MACE-MPA-0 (machine-learned potential) gives Zr3Co2Cu in P4/mmm a formation energy of -0.23 eV/atom.
GGA-PBEsol predicts that Be3Cd3SeTe5 in P3m1 has a formation energy of -0.33 eV/atom.